First-principles data

Hf$_{2}$(CN$_{2}$)N$_{2}$ (space group P$\bar{3}$m1), Nb on the Hf site (Nb$_{\mathrm{Hf}}$), in equilibrium with the phases into which the crystal would decompose / r2SCAN with HSE06 band edges / ΔH$_{f}$ (E$_{F}$ = E$_{VBM}$ + E$_{g}$/2) 0.31 eV
tetragonal zircon BiVO4 (space group I41/amd), V on Bi's site, in the growth that favours it most / r2SCAN with HSE06 band edges / ΔH$_{f}$ (E$_{F}$ = E$_{VBM}$ + E$_{g}$/2) 1.63 eV
Sn$_{5}$(BF$_{4}$)F$_{9}$ (space group P2$_{1}$/c), Be on the B site (Be$_{\mathrm{B}}$), in the growth that favours it most / r2SCAN+rVV10 with HSE06 band edges / ΔH$_{f}$ (E$_{F}$ = E$_{VBM}$ + E$_{g}$/2) 0.26 eV
hafnium zirconate (space group P$\bar{1}$), interstitial Zr (Zr$_{\mathrm{i}}$), in the growth that favours it most / r2SCAN with HSE06 band edges (remark: further charges may be stable) / ΔH$_{f}$ (E$_{F}$ = E$_{VBM}$ + E$_{g}$/2) 0.75 eV
hexagonal barium metatitanate (space group P6$_{3}$/mmc), Al on the Ti site (Al$_{\mathrm{Ti}}$), site 2a at 0 0 0, in the growth that favours it most / r2SCAN with HSE06 band edges (remark: The perfect crystal gains by a distortion that a defect or a carrier set off in another calculation, so it is probably unstable at 0 K, and these numbers are for the undistorted form) / ΔH$_{f}$ (E$_{F}$ = E$_{VBM}$ + E$_{g}$/2) 0.21 eV
Ba$_{3}$Sb$_{2}$O (space group Pbam), F on the O site (F$_{\mathrm{O}}$), in the growth that favours it most / r2SCAN+rVV10 with HSE06 band edges (remark: further charges may be stable) / ΔH$_{f}$ (E$_{F}$ = E$_{VBM}$ + E$_{g}$/2) 0.01 eV
Ba2InNbO6 (space group Fm-3m), Ti on Nb's site, in the growth that favours it most / r2SCAN with HSE06 band edges (remark: further charges may be stable) / ΔH$_{f}$ (E$_{F}$ = E$_{VBM}$ + E$_{g}$/2) -0.65 eV
α-niobium(IV) oxide (space group I4$_{1}$/a), Cl on the O site (Cl$_{\mathrm{O}}$), site 16f at 0.12 0.02 0.75, in the growth that favours it most / r2SCAN with HSE06 band edges (remark: further charges may be stable; The perfect crystal gains by a distortion that a defect or a carrier set off in another calculation, so it is probably unstable at 0 K, and these numbers are for the undistorted form) / ΔH$_{f}$ (E$_{F}$ = E$_{VBM}$ + E$_{g}$/2) 1.45 eV
barium fluorogermanate (space group R$\bar{3}$m), Al on the Ge site (Al$_{\mathrm{Ge}}$), in the growth that favours it most / r2SCAN with HSE06 band edges (remark: further charges may be stable) / ΔH$_{f}$ (E$_{F}$ = E$_{VBM}$ + E$_{g}$/2) -0.83 eV
Ba$_{3}$In$_{2}$O$_{6}$ (space group I4/mmm), Ba antisite on the In site (Ba$_{\mathrm{In}}$), in the growth that favours it most / r2SCAN with HSE06 band edges (remark: further charges may be stable) / ΔH$_{f}$ (E$_{F}$ = E$_{VBM}$ + E$_{g}$/2) 1.89 eV
Y$_{2}$Mo$_{4}$O$_{15}$ (space group P2$_{1}$/c), Nb on the Mo site (Nb$_{\mathrm{Mo}}$), site 4e at 0.12 0.1 0.16, in the growth that favours it most / r2SCAN with HSE06 band edges / ΔH$_{f}$ (E$_{F}$ = E$_{VBM}$ + E$_{g}$/2) 1.62 eV
stannic fluoride (space group I4/mmm), Sb on the Sn site (Sb$_{\mathrm{Sn}}$), in the growth that favours it most / r2SCAN+rVV10 with HSE06 band edges / ΔH$_{f}$ (E$_{F}$ = E$_{VBM}$ + E$_{g}$/2) -0.37 eV
Li2GeO3 (space group Cmc21), Sb on Ge's site, in the growth that favours it most / r2SCAN with HSE06 band edges (remark: further charges may be stable) / ΔH$_{f}$ (E$_{F}$ = E$_{VBM}$ + E$_{g}$/2) 1.17 eV
CuMgVO$_{4}$ (space group Cmcm), Si on the vanadium site (Si$_{\mathrm{V}}$), in the growth that favours it most / r2SCAN with HSE06 band edges / ΔH$_{f}$ (E$_{F}$ = E$_{VBM}$ + E$_{g}$/2) 0.51 eV
BaGeSi$_{3}$O$_{9}$ (space group P$\bar{6}$c2), La on the Ba site (La$_{\mathrm{Ba}}$), in the growth that favours it most / r2SCAN with HSE06 band edges (remark: further charges may be stable) / ΔH$_{f}$ (E$_{F}$ = E$_{VBM}$ + E$_{g}$/2) 0.70 eV
La$_{2}$OSeF$_{2}$ (space group R$\bar{3}$m), Cl on the O site (Cl$_{\mathrm{O}}$), in the growth that favours it most / r2SCAN with HSE06 band edges / ΔH$_{f}$ (E$_{F}$ = E$_{VBM}$ + E$_{g}$/2) 0.53 eV
aluminum orthotantalate (space group C2/m), Cl on the O site (Cl$_{\mathrm{O}}$), site 4i at 0.14 0 0.03, in the growth that favours it most / r2SCAN with HSE06 band edges (remark: further charges may be stable) / ΔH$_{f}$ (E$_{F}$ = E$_{VBM}$ + E$_{g}$/2) 0.65 eV
Bi4Ge3O12 (space group I-43d), Pb on Bi's site, in the growth that favours it most / r2SCAN with HSE06 band edges / ΔH$_{f}$ (E$_{F}$ = E$_{VBM}$ + E$_{g}$/2) -0.02 eV
ZnBeSi$_{2}$N$_{4}$ (space group I$\bar{4}$), O on the N site (O$_{\mathrm{N}}$), in the growth that favours it most / r2SCAN with HSE06 band edges (remark: further charges may be stable) / ΔH$_{f}$ (E$_{F}$ = E$_{VBM}$ + E$_{g}$/2) 0.69 eV
ferroelectric orthorhombic zirconium(IV) oxide, Nb on the Zr site (Nb$_{\mathrm{Zr}}$), in the growth that favours it most / r2SCAN with HSE06 band edges / ΔH$_{f}$ (E$_{F}$ = E$_{VBM}$ + E$_{g}$/2) -0.68 eV
gallium(III) iodate (space group P6$_{3}$), Mg on the Ga site (Mg$_{\mathrm{Ga}}$), in equilibrium with the phases into which the crystal would decompose / r2SCAN with HSE06 band edges / ΔH$_{f}$ (E$_{F}$ = E$_{VBM}$ + E$_{g}$/2) 0.34 eV
SrGa2O4 (space group P21/c), Cl on O's site, site 4e at 0.15 0.24 0.08, in the growth that favours it most / r2SCAN with HSE06 band edges / ΔH$_{f}$ (E$_{F}$ = E$_{VBM}$ + E$_{g}$/2) 0.69 eV
SrTiN2 (space group P4/nmm), Nb on Ti's site, in the growth that favours it most / r2SCAN with HSE06 band edges (remark: further charges may be stable) / ΔH$_{f}$ (E$_{F}$ = E$_{VBM}$ + E$_{g}$/2) -0.86 eV
InF3 (space group R-3c), Hf on In's site, in the growth that favours it most / r2SCAN with HSE06 band edges (remark: further charges may be stable) / ΔH$_{f}$ (E$_{F}$ = E$_{VBM}$ + E$_{g}$/2) -2.10 eV
lanthanum oxytelluride (space group I4/mmm), Zr on the La site (Zr$_{\mathrm{La}}$), in the growth that favours it most / r2SCAN with HSE06 band edges / ΔH$_{f}$ (E$_{F}$ = E$_{VBM}$ + E$_{g}$/2) 0.28 eV
Ba$_{3}$(BO$_{3}$)P (space group P6$_{3}$/mmc), S on the P site (S$_{\mathrm{P}}$), in the growth that favours it most / r2SCAN with HSE06 band edges (remark: further charges may be stable) / ΔH$_{f}$ (E$_{F}$ = E$_{VBM}$ + E$_{g}$/2) -0.01 eV
Ca$_{2}$PdO$_{4}$ (space group Pbam), vanadium on the Pd site, in equilibrium with the phases into which the crystal would decompose / r2SCAN with HSE06 band edges (remark: further charges may be stable) / ΔH$_{f}$ (E$_{F}$ = E$_{VBM}$ + E$_{g}$/2) 1.41 eV
InGa$_{2}$N$_{3}$ (space group Cmc2$_{1}$), Eu on the In site (Eu$_{\mathrm{In}}$), in equilibrium with the phases into which the crystal would decompose / r2SCAN with HSE06 band edges / ΔH$_{f}$ (E$_{F}$ = E$_{VBM}$ + E$_{g}$/2) 1.05 eV
V$_{2}$WO$_{8}$ (space group Cm), Nb on the W site (Nb$_{\mathrm{W}}$), in the growth that favours it most / r2SCAN with HSE06 band edges / ΔH$_{f}$ (E$_{F}$ = E$_{VBM}$ + E$_{g}$/2) 1.41 eV
La2Ti2SiO9 (space group C2/m), Zr on La's site, site 4i at 0.11 0 0.69, in the growth that favours it most / r2SCAN with HSE06 band edges (remark: further charges may be stable) / ΔH$_{f}$ (E$_{F}$ = E$_{VBM}$ + E$_{g}$/2) -0.68 eV
Sc$_{2}$In$_{4}$O$_{9}$ (space group P$\bar{3}$c1), Mg on the Sc site (Mg$_{\mathrm{Sc}}$), in the growth that favours it most / r2SCAN with HSE06 band edges (remark: further charges may be stable) / ΔH$_{f}$ (E$_{F}$ = E$_{VBM}$ + E$_{g}$/2) 0.70 eV
Ba$_{2}$MgC$_{6}$O$_{6}$N$_{6}$ (space group R$\bar{3}$), Ba antisite on the Mg site (Ba$_{\mathrm{Mg}}$), in equilibrium with the phases into which the crystal would decompose / r2SCAN with HSE06 band edges / ΔH$_{f}$ (E$_{F}$ = E$_{VBM}$ + E$_{g}$/2) 0.78 eV